Calculated properties

* CaGe4O9 (C2): BLYP+D3(BJ) volume 12.6 Å³/atom
* Co2NiFe3 (C2/m, No. 12): RPA@PBEsol (remark: doubtful: it includes the strain energy of another functional's geometry) energy of mixing from NiFe and CoFe in the P4/mmm structure 60.86 meV/atom
* Ti2V (P-3m1): PBEsol lowest optical phonon at the zone centre (negative if imaginary) -88.53 cm⁻¹
* ordered Al1.5In0.5S3 (R3, No. 146): evGW@r2SCAN calculated band gap 3.58 eV
* BaMgAl (I4/mmm, No. 139), +2% uniaxial strain along [110]: r2SCAN mean transverse strain -0.476 %
* Ca3Hf2ZrN6 (C2/m, No. 12): r2SCAN volume 13.1 Å³/atom
* MgTiZnGa (Pmmm, No. 47): SCAN+rVV10 formation energy -0.34 eV/atom
* Ca2PdSi (Amm2, No. 38): LDA+SOC (remark: doubtful: it includes the strain energy of another functional's geometry) formation energy -0.64 eV/atom
* NaGaTe2 (P-3m1, No. 164): r2SCAN density 5.249 g/cm³, mean distance to the nearest neighbour 2.944 Å, lattice constant a 4.117 Å, lattice constant c 7.498 Å, mean distance from the Ga site to its 6 nearest neighbours 2.851 Å
* HfPtNiCu (Pmmm, No. 47): SevenNet-0 (machine-learned potential) bulk modulus 165 GPa
* BaSrPCl (R3m, No. 160): r2SCAN volume 32.8 Å³/atom
* NbCo3Al2 (P4/mmm, No. 123), at 5 GPa: r2SCAN (remark: without LO-TO splitting) highest zone-center phonon 412 cm-1
* TaSbO5 (P4/nmm): PBEsol calculated band gap 2.25 eV
* In3GaP2As2 (P3m1): vdW-DF formation energy -0.26 eV/atom
* TiMoCAs (P-6m2, No. 187), on the lattice of TiNbCAs: PBEsol resistivity from phonons at 300 K (in the basal plane) 62.58 μΩ cm, resistivity from phonons at 300 K (along c) 46.84 μΩ cm, electron-phonon coupling constant λ 0.664, electrons' mean free path at 300 K 3.196 nm
* In5Ga2P5As2 (R3m, No. 160), +0.75% biaxial strain in the (0001) plane: r2SCAN+D3(BJ)-ATM volume 24.9 Å³/atom